Simulation summary

compound	symmetry	case	functional	remark	result
tetragonal YC2	-	P_C defect, 1/16 substitution	r2SCAN+SOC	-	density of states within about 0.4 eV of the Fermi level 0.244 states/eV per atom
Fe4Si7Ge	Imm2	-	PET-OMat-S (machine-learned potential)	-	energy of formation -0.13 eV per atom
Cd7Se3Te4	R3m	Bi substituting for Te (site 2 of 4), 1 in 12	DFT (PBEsol)	doubtful: the moment doesn't fit the electron count, so bands are partly filled on this k-mesh	net spin moment of the cell 0.556 μB; largest spin moment on one atom 0.120 μB
MgLaPt4Al2	R-3m	Si_Al defect, 1/8 substitution	DFT (r2SCAN)	-	density of states within about 0.4 eV of the Fermi level 0.345 states/eV per atom
TaNb2As(100) slab	I-4	10.3 Å thick film	DFT (r2SCAN)	-	work function 3.83 eV
Hg4SSeTe2	P-4m2	-	hybrid DFT (HSE06)	-	calculated band gap 0.00 eV
La4Ni3Sb8	Fmm2	Cd_Sb defect (site 3 of 3), 1/16 substitution	optB88-vdW	doubtful: it includes the strain energy of another functional's geometry	substitution energy 1.39 eV
Ta3MoGa2C2	P3m1	(11-20) surface, 4.6 Å film	hybrid DFT (HSE06)	-	work function 3.80 eV
Cu2Al2S3Se	C2	-	DFT (LDA)	-	calculated widest gap near the Fermi level 1.457 eV; calculated gap between filled and empty levels 1.457 eV
Pt4AuCu	P4/mmm	(101) surface, 10.7 Å film	EAM (force field)	-	surface energy 2.24 J/m²
In4AlGaAs4Sb2	C2/m	-	DFT (PBEsol)	-	energy of formation -0.05 eV per atom
Ba2RhAgN	P4/mmm	O_N defect, 1/6 substitution	DFT (r2SCAN)	-	lattice constant a 5.742 Å; lattice constant c 3.829 Å; mean distance from the doped site to its 2 nearest neighbours 2.041 Å; change in volume per atom -0.294 %